Calculations on the band of the C-C stretch of CH bonded to two C and Ru (mixed with the bend of CH bonded to two C and Ru; the higher in wavenumber of 2 such; 2 modes per cell) at the reacting site before the step O-Ru(C5H5)(CO)2* + H2O → O-Ru(OH)(CO)2* + CpH (earlier: RuCpEt(CO)2 binds at O-H and loses Et as C2H6) on hydroxylated (101) face of α-cristobalite SiO₂ with 4.9 OH nm⁻² present as single silanols (cell area 1.6 nm²) with r2SCAN+rVV10 yield a mean length of the stretching bonds of 1.427 Å, a Cartesian force constant between the bond's two atoms (along the bond) of 27.8 eV/Å² and a share of the named motion in the band of 72 %. Calculations on an O atom (bonded to 2 In and 1 Ga; 2.90 Å from the defect) at an O vacancy holding one H (charge +1; as H on metal; the missing O was bonded to 1 In and 2 Ga; nearest metals Ga at 1.9 Å, In at 2.3 Å, Ga at 2.8 Å, In at 3.5 Å and In at 3.6 Å) in In-Ga-O in the amorphous phase (In:Ga at. ratio 1:1) with r2SCAN meta-GGA (remark: such values missed their lab check; a learned potential made the glass) yield a quadrupole coupling C_Q of ¹⁷O of 3.05 MHz and a field-gradient asymmetry η of 0.47. Calculations on the gas-phase ligand exchange MoO2(acac)2 + BH3 → MoH(O)2(acac) + BH2OC(CH3)(CHC(CH3)(O)) (acac: acetylacetonate) with PW6B95-D3(BJ)//ωB97X-D3(BJ) (ωB97X-V for some structures) (remark: not checked against measurements) yield a transition-state enthalpy at 298 K (relative to the separated reactants, singlet path, step 1 of 2) of -28.5 kJ/mol. With harmonic transition-state theory on rev-vdW-DF2, we obtain for the reaction Ta(CH3)3(NH2)Cl2* → Ta(CH3)3Cl2* + NH2* on N-terminated ε-TaN(10-11) (remark: this method missed its lab check on barriers; a bond is so stretched that an adsorbate may be little more than its pieces; a pose with a barely broken bond is lower; the barrier may be too low, as DFT didn't follow the whole path) a log10 of the forward rate constant in s⁻¹ (200 °C) of 12.0, a log10 of the forward rate constant in s⁻¹ (300 °C) of 12.2 and a log10 of the forward rate constant in s⁻¹ (400 °C) of 12.4. Calculations on P on the In site adjacent to a Sn atom occupying an In lattice site in zincblende InP (charge +1, Cs symmetry, local vibrational mode: the highest of 11) with r2SCAN meta-GGA yield a harmonic wavenumber of 399 cm-1 and a harmonic wavenumber (64-site cell, one k-point) of 402 cm-1. With RPBE//rev-vdW-DF2, we obtain for *RhCl₃ → *RhCl₂ + *Cl on Rh(111) predosed with boron to 23.8 atoms nm⁻² (surface cell area 1.01 nm²) (remark: the layer has a lower arrangement that the search missed; the saddle has no imaginary mode on a rigid slab; the surface itself rearranges; counts from the reactant's rearranged layer; the saddle is mainly another motion than the bond's breaking) an energy of the transition state relative to the gas-phase reactant of -4.24 eV. With DFT (PBEsol), we obtain for the band of the C-C stretch of CH bonded to two C and W (the 2nd highest in wavenumber of 3 such; one mode per cell) at the reacting site after the step aniline → NHPh* + H* (aniline dissociates at a bond to H) on bare tungsten (110) substrate (cell area 1.1 nm²) (remark: such values missed their lab check in r2SCAN+rVV10; the product may have lower forms) a harmonic wavenumber of 1273 cm-1. Calculations on an O atom (neighbours Zn at 1.90 Å (which has 4 O), Zn at 1.93 Å (4 O), In at 2.11 Å (6 O)) in a-In–Ga–Zn–O with cation ratio In:Ga:Zn = 2:1:3 (non-defective cell, melt-quench realization 4, spectrum broadened by 1 eV, photon energies calibrated using the experimental ZnO peak) with r2SCAN with a full core hole (remark: such values missed their lab check; a learned potential made the glass) yield an onset of the O K-edge absorption (where the cross-section reaches 0.25 Mb) of 531.85 eV, a centroid of the O K-edge absorption (over 528 to 548 eV) of 538.35 eV, a peak energy of the O K-edge absorption (1st of 3 peaks) of 533.9 eV, a peak energy of the O K-edge absorption (2nd of 3 peaks) of 537.0 eV and a peak energy of the O K-edge absorption (3rd of 3 peaks) of 545.6 eV.